Computed values

## Nb3SnC2 (P63/mmc), (0001) surface, slab: large
r²SCAN results
adsorption energy of F by r2SCAN: -1.94 eV

## CoSi31B16P16 (C2)
r²SCAN results
calculated band gap: 0.07 eV

## CuHg₈As₈P₇ (Cm)
r2SCAN+rVV10 results
formation energy: 0.11 eV per atom

## Ti₆C (P3̄1m)
r²SCAN results
magnetic moment: 0.00 μB per atom

## BiSc₁₆In₁₅O₄₈ (R3)
r2SCANh results
formation energy: -2.81 eV per atom

## Sr₃Ta₂O₈ (C2/c)
an optimally tuned hybrid (PBE-based) results
tuned share of exact exchange at short range: 26.4 %
spread of the Wannier function that it's tuned on: 1.19 Å²

## InGeTe₃ (P3̄1m)
rev-vdW-DF2 results
formation energy: -0.16 eV per atom

## MoCoB (Pnma), compare: mixture
RPBE against the same mixture relaxed again results
energy in RPBE above the mixture of its competing phases: -22 meV per atom

## V₂TcRu (Fm3̄m), (210) facet
r²SCAN results
surface energy: 3.14 J/m²

## NaTaO3 (Cmcm)
HSE results
calculated least direct gap: 3.96 eV
experiment: NaTaO3 (orthorhombic, Pnma): band gap = 4.1 eV (direct)

## FeNi₈ (C2/m), elements: metals
r²SCAN results
energy of the cheapest swap of two unlike atoms: 0.08 eV

## Ba₃Ag₄Cd₄ (Immm), (411) facet
r²SCAN results
surface energy: 0.54 J/m²

## Gd₃InO (Pm3̄m)
r²SCAN results
bulk modulus: 83 GPa

## Zr26IrP27 (Fm-3m)
r²SCAN results
density: 5.68 g/cm³
energy above competing phases: 91 meV/atom
cohesive energy: 6.00 eV/atom
states at Fermi level: 0.49 per eV per atom

## HfZr₂N₄ (Cmc2₁)
r²SCAN results
density: 8.16 g/cm³
energy above competing phases: 16 meV/atom
cohesive energy: 7.09 eV/atom

## Ba₃Pd₂Cu (Pnma), (201) facet
r2SCAN+rVV10 results
surface energy: 0.61 J/m²

## Mn₄Ta₂O₉ (P3̄c1), ion: H, by: interstitial, directions: 3
a learned potential (on structures that it relaxed and DFT didn't) results
migration barrier for interstitial H in all three directions, by a learned potential: 0.596 eV

## AuGa₂₄B₇N₃₂ (P1)
r²SCAN results
volume: 10.5 Å³ per atom

## rutile GeO2 (P42/mnm)
HSE results
calculated least direct gap: 3.65 eV
experiment: band gap = 4.68 eV (rutile)

## Ta2NbRe (Fm-3m), (111) surface
r²SCAN results
work function: 3.67 eV

## YGa₂ (P6/mmm)
r2SCAN+rVV10 results
shear modulus: 66 GPa
Young's modulus: 156 GPa

## NaNdTiO4 (P-421m)
r²SCAN results
density: 5.13 g/cm³
energy above competing phases: -2 meV/atom

## LiY₂Si₂ (P4/mbm), (301) facet
r²SCAN results
work function: 3.46 eV

## Ba3(PSe4)(PO4) (P-1)
r²SCAN results
bulk modulus: 36 GPa